First-principles data

Calculations on RbKCa₂As₂ (space group P4mm) with r2SCAN+rVV10 yield a hole effective mass in the ab plane of 3.9 m_0 and an effective hole mass along the crystallographic c axis of 1.7 m_0.
With r2SCAN+rVV10, we obtain for C₉H₉ClO (space group Fdd2) a hole effective mass along the a axis of 2.3 m_0 and an effective hole mass along the crystallographic c axis of 6.4 m_0.
With r2SCAN+rVV10, we obtain for Cs2PuBr4F2 (space group C2/m) a mh* along b of 1.6 m_0, a hole eff. mass (29° from ab-plane normal) of 1.7 m_0 and a hole effective mass along a direction 5° from [101̄] of 3.3 m_0.
With r2SCAN+U, we obtain for V₂O₂(AsO₄) (space group P2₁2₁2₁) a hole effective mass along the a axis of 6.4 m_0, an effective hole mass along the crystallographic c axis of 7.0 m_0 and a mh* along b of 8.5 m_0.